Simulation summary

With HSE, we obtain for As substituting for S (site 1 of 3) in BaLaCuS3 [Pnma] (1 in 24) a computed largest Eg near the Fermi energy of 1.066 eV, a computed occupied-unoccupied gap of 0.721 eV, a total spin moment per cell of 1 μ_B and a highest spin magnetic moment among all atomic sites of 0.193 μ_B.
With SG4, we obtain for monoclinic GeSi5 (0 0 1) [P2/c] (hydrogen-terminated film, 4.1 Å thick) an ionization potential of 5.56 eV.
Calculations on rhombohedral Ga2CrAlO6 [R3] with r²SCAN yield a longitudinal wave velocity of the polycrystalline aggregate of 8.499 km s⁻¹, a S-wave velocity of the polycrystalline material of 4.674 km s⁻¹ and an elastic Debye temperature θD of 735.6 K.
Calculations on the (110) surface of Ti3MoNi2 [P4/mmm] (6.6 Å film) with SG4 yield a DOS within ~0.2 eV of EF of 1.345 states/eV per atom.